Calculated properties

r2SCAN's bands fitted to HSE06's (with spin-orbit coupling) predicts that skutterudite Ge3Ir2Se3 has a bandgap of the input band structure (HSE06 with SOC) of 1.42 eV.
DFT-r2SCAN predicts that orthorhombic K2Zn6O7 (space group No. 58) (no spin) has a computed smallest direct gap of 1.35 eV.
HSE06+D3 predicts that trigonal PbCu2SiS4 (space group No. 154) has a net spin moment of 0.00 Bohr magnetons per atom.
AMSET without the carriers' screening of phonons (r2SCAN's bands fitted to HSE06's, with spin-orbit coupling) predicts that wurtzite CdS (space group P63mc) (temperature: 600, bands: hse06, carriers: electrons, doping: 19) has a μn at 600 K from AMSET of 82 cm²/(V s), an AMSET-calculated n-type mobility at 600 K along the axis with the second-highest mobility of 81 cm²/(V s), a relative contribution of polar optical phonons to electron scattering in the pure crystal at 600 K of 94 %, a 1/τ_POP (electrons, pure crystal, 600 K) of 105.5 per ps, an electron mobility at n = 10¹⁹ cm⁻³ and 600 K (AMSET) of 63 cm²/(V s) and an n-type electrical conductivity from AMSET at a carrier density of 10¹⁹ cm⁻³ and T = 600 K of 101 S/cm.
r2SCAN+rVV10 predicts that tetragonal ThZnGe2 (space group No. 139) has a bulk elastic modulus of 99 GPa.
HSEsol predicts that monoclinic Al2S3 (space group No. 9) (no spin) has a heat of formation of -1.19 eV/atom. In experiments on Al2S3 (P61), the formation enthalpy is -724 kJ/mol (single crystal, 298 K).
evGW0 from r2SCAN gives cubic MgTe (space group No. 216) a lowest direct quasiparticle bandgap at the evGW₀ level of 4.28 eV. Experiment gives it a band gap of 3.4 eV (zincblende, direct, low temperature).
DFT-HSE06 gives thortveitite-type Cd2V2O7 a heat of formation of -2.04 eV/atom.
DFT-r2SCAN predicts that orthorhombic YCoGa2 (space group No. 65) has a net spin moment of 0.00 Bohr magnetons per atom.
DFT-HSE06 predicts that KNiIO6 (space group P312) (temperature: 300) has a c-axis lattice thermal conductivity at room temperature from the Boltzmann transport equation with HSE06 of 1.56 W/m-K.
DFT-r2SCAN gives cubic RbCaF3 (space group No. 221) a D_calc of 3.45 g/cm³, an energy above the convex hull of competing phases of -8 meV/atom and an E_coh of 4.80 eV/atom. Experimentally, it has a density of 3.429 g/cm³ (cubic perovskite, 298 K, X-ray density).
DFT-r2SCAN predicts that cubic Ag4(SeO4)Te (space group No. 198) has a volume per atom of 17.5 A^3/atom.
DFT-HSE06 predicts that orthorhombic BaSCl (space group No. 71) has a computed smallest direct gap of 3.43 eV.
r2SCAN+DMFT at 600 K with a fixed double counting, paramagnetic, from the conductivity under 0.5 eV predicts that Cr23C6-type Fe23B6 (space group Fm-3m) has a plasma energy ħω_p from σ1(ω) below 0.5 eV in dynamical mean-field theory of 4.99 eV.
DFT-r2SCAN gives monoclinic Sr3Al2Sn4 (space group No. 12) a volume per atom of 29.7 A^3/atom.
DFT-HSE06 predicts that Mg4ZnSe5 (space group R3m) has a computed band gap Eg of 3.01 eV.